DFT results

a Ga vacancy with added 3 H near the interface of amorphous SiO2 on amorphous InGaZnO4, 2.6 Å into the amorphous InGaZnO4 from interface 1; r²SCAN (remark: one site in one model; the defect moves or rebonds away from this site; includes a wider rearrangement of the stack; not checked against measurements); binding energy (positive if bound) relative to 3 separate atoms of interstitial H 6.0 Å into the amorphous InGaZnO4 (Fermi level at the VBM of amorphous InGaZnO4): -0.12 eV